Simulation summary

Compound	Symmetry	System	Functional	Result
Ag1 S3 Ta1(001) surface	Pnma	18.4 Å slab	PBEsol	ionisation energy 5.7 eV
ordered Cd0.4Zn0.6S0.6Se0.4	R3m	-	PBEsol	harmonic average of the effective mass of holes over crystal directions 0.374 m0